Simulation summary

Crystal; Space group; System; Theory; Remark; Result
dissociation of adsorbed CH3CH2CHC into CH3CHCHC* and H* on Al-terminated Ni2Al3(10-11); -; -; harmonic transition-state theory on r2SCAN+rVV10//rev-vdW-DF2; the same calculation in rev-vdW-DF2 missed its lab check on barriers; "log10 of the forward rate constant in s⁻¹ (200 °C) 3.2; log10 of the forward rate constant in s⁻¹ (300 °C) 4.9; log10 of the forward rate constant in s⁻¹ (400 °C) 6.1; log10 of the backward rate constant in s⁻¹ (300 °C, per site at unit coverages) 3.2"
monoclinic (P21/c) ZrO2 with La on 3.12% of cation sites and H on 1.56% of anion sites; -; stress-free, one quasi-random Zr31LaO63H cell; HSE06 on r2SCAN+rVV10 geometries; not checked against measurements; "highest filled level relative to the polar Pca21 phase's (aligned at the anions) 0.01 eV; lowest empty level relative to the polar Pca21 phase's (aligned at the anions) -0.16 eV"
monoclinic HfO2(-111) hydroxylated to 2.3 terminal OH/nm² and 2.3 bridging OH/nm²; -; reaction O-H* + GeCl4 → O-GeCl3* + HCl (first ligand exchange), 1.31 nm² cell; r2SCAN+rVV10; -; zero-point correction to the adsorption energy before reaction 0.04 eV
Pt/Ru(0001) (single adatom, 3% biaxial compression); -; -; r2SCAN+rVV10; not checked against measurements; hopping diffusion barrier in the easiest direction 0.216 eV
gas-phase ligand exchange between MoOCl4 and In(CH3)3 to form MoO(CH3)Cl3 and In(CH3)2Cl; -; -; ωB97M-V//ωB97X-D3(BJ); -; "Eckart tunneling factor at the highest transition state (100 °C) 1; Eckart tunneling factor at the highest transition state (200 °C) 1; Eckart tunneling factor at the highest transition state (300 °C) 1; Eckart tunneling factor at the highest transition state (400 °C) 1"
W monomer at a close-packed step on V(110); -; -; transition-state theory on PBEsol; "the same calculation in r2SCAN+rVV10 missed its lab check on barriers; the adatom is metastable, as it's lower once it enters or rearranges the surface"; "rate per path of descending the step by a hop (25 °C) 4.4e-21 s⁻¹; rate per path of descending the step by a hop (100 °C) 1.7e-14 s⁻¹; rate per path of descending the step by a hop (250 °C) 5.7e-07 s⁻¹; rate per path of descending the step by a hop (400 °C) 0.0084 s⁻¹"
zinc-blende GaAs; F-43m; Ti_i, charge +1, spin 3/2, about Td symmetry, nucleus: As with 4 Ga at 2.45 to 2.46 Å, 6.34 Å from the atom with the most spin, mean of 24 alike; DD-PBE0 on HSE06 geometries; -; "quadrupole coupling eQVzz/h of ⁷⁵As -3.21 MHz; net spin on the atom (in its Voronoi cell) 0.003 electrons"
cubic AlIr; Pm-3m; sodium diffusing by the vacancy mechanism, on Al's site, paired with a vacancy of Al; PBEsol on r2SCAN geometries; "the same calculation in r2SCAN missed its lab check; may not be converged with the cell's size; an upper bound"; activation energy of diffusion at a fixed vacancy concentration 2.73 eV